DFT results

interface between Pd(111) and orthorhombic perovskite-structured NaTaO3(001); r2SCAN+rVV10 with HSE06 band edges; n-SBH: 0.838 eV
Fm-3m Pt(111) on F-43m InP(111)B; r2SCAN+rVV10 with HSE06 band edges (remark: this method failed a lab check: a barrier's change between two metals on one substrate); n-SBH: 0.110 eV; p-SBH: 1.27 eV; vs measured: Pt on InP: Schottky barrier for electrons = 0.54 eV (300 K, n-type), Schottky barrier for holes = 0.91 eV (p-type, in hydrogen atmosphere)
fcc Cu(110) on top of rhombohedral Al2O3(01-12); r2SCAN+rVV10 with HSE06 band edges (remark: this method failed a lab check: a barrier's change between two metals on one substrate); n-SBH: 3.69 eV; p-SBH: 4.51 eV; vs measured: Cu on Al2O3 (amorphous): Schottky barrier for electrons = 3.6 eV (ALD film on (100) Si, not crystallized, internal photoemission)
fcc Au(111) on top of cubic Tl2PtCl6(111); r2SCAN+rVV10 with HSE06 band edges (remark: this method failed a lab check: a barrier's change between two metals on one substrate); n-SBH: 0.389 eV; p-SBH: 2.17 eV
ML GaS supported on Zn(10-10); r2SCAN+rVV10 with HSE06 band edges (remark: this method failed a lab check: a barrier's change between two contacts, against spectra); n-SBH: 0.700 eV; p-SBH: 2.57 eV
ML PtTe2 supported on Ti(10-10); r2SCAN+rVV10 with HSE06 band edges (remark: the sheet didn't stay whole; this method failed a lab check: a barrier's change between two contacts, against spectra); n-SBH: 1.16 eV; p-SBH: -0.505 eV
monoclinic MoO2(10-1) on top of antifluorite Li2O(111), lattice match 2; r2SCAN+rVV10 with HSE06 band edges (remark: this method failed a lab check: a barrier's change between two metals on one substrate); n-SBH: 5.76 eV; p-SBH: 0.909 eV
W(110) on CaWO4(001) (scheelite structure); r2SCAN+rVV10 with HSE06 band edges; n-SBH: 1.35 eV
TaC on In2AsP(110); r2SCAN with HSE06 band edges (remark: this method failed a lab check: a barrier's change between two contacts on one III–V crystal; this method failed a lab check: a barrier's change between two nitrides or other such compounds on Si or Ge); n-SBH: -0.225 eV; p-SBH: 0.975 eV
interface between Cr(110) and TiO2(110) (brookite type); r2SCAN+rVV10 with HSE06 band edges; n-SBH: 0.303 eV
I4/m Hf5Te4(100) on P3121 Te(10-10), fit 2; r2SCAN+rVV10 with HSE06 band edges (remark: this method failed a lab check: a barrier's change between two metals on one substrate); n-SBH: 0.418 eV; p-SBH: -0.00604 eV
Fm-3m HfC(100) on Fd-3m C(100); r2SCAN+rVV10 with HSE06 band edges (remark: this method failed a lab check: a barrier's change between two metals on one substrate); n-SBH: 4.16 eV; p-SBH: 1.14 eV
Im-3m V(110) on Fd-3m MgSc2S4(100), fit 2; r2SCAN+rVV10 with HSE06 band edges (remark: this method failed a lab check: a barrier's change between two metals on one substrate); n-SBH: 0.179 eV; p-SBH: 2.43 eV
tetragonal ZrAl3(001) on top of olivine-type BeAl2O4(010); r2SCAN+rVV10 with HSE06 band edges (remark: this method failed a lab check: a barrier's change between two metals on one substrate); n-SBH: 3.06 eV; p-SBH: 5.35 eV
tetragonal V3B2(100) on top of tetragonal Ga2AsP(100) [zincblende (110)]; r2SCAN+rVV10 with HSE06 band edges (remark: this method failed a lab check: a barrier's change between two metals on one substrate); n-SBH: 0.917 eV; p-SBH: 0.843 eV
amorphous GaTaO4 on 4H-SiC; r2SCAN with hybrid band edges (remark: a learned potential made the glass; this method failed a lab check: barrier for electrons); conduction-band edge of GaTaO4 above that of 4H-SiC: 0.429 eV